Simulation summary

r2SCAN+rVV10 shifted to the HSE06 gap run on K2AcUS4 in P2/m finished: refractive index at long wavelengths = 2.40, electronic permittivity = 5.75, refractive index at 589 nm = 1.96, birefringence at long wavelengths = 0.524, birefringence at 589 nm = 0.298, onset of direct absorption at 1 per μm = 1.02 eV
r2SCAN shifted to the HSE06 gap run on PbGe(PO4)2 in No. 15 finished: refractive index at long wavelengths = 1.77, electronic permittivity = 3.15, refractive index at 589 nm = 1.80, birefringence at long wavelengths = 0.031, birefringence at 589 nm = 0.032, Abbe number = 50
r2SCAN shifted to the HSE06 gap run on CsRb(IO3)2 in No. 6 finished: refractive index at long wavelengths = 1.86, electronic permittivity = 3.46, refractive index at 589 nm = 1.91, birefringence at long wavelengths = 0.114, birefringence at 589 nm = 0.130, Abbe number = 25
r2SCAN shifted to the HSE06 gap run on BaSrAl4O8 in No. 44 finished: refractive index at long wavelengths = 1.66, electronic permittivity = 2.77, refractive index at 589 nm = 1.68, birefringence at long wavelengths = 0.011, birefringence at 589 nm = 0.011, Abbe number = 60